Calculated properties

1. underdense amorphous InGaZnO4 of density 5.24 g/cm³, O atom (bonded to 3 In and 1 Ga; 3.14 Å from the defect) at an O vacancy (charge 0; the missing O was bonded to 2 Ga and 1 Zn; nearest metals Ga at 1.4 Å, Ga at 1.6 Å, Zn at 2.2 Å, Ga at 3.3 Å and In at 3.3 Å): LAK on r²SCAN geometries (remark: such values missed their lab check; a learned potential made the glass; the sign means little, as η is near 1) ¹⁷O quadrupole coupling constant (C_Q) 2.28 MHz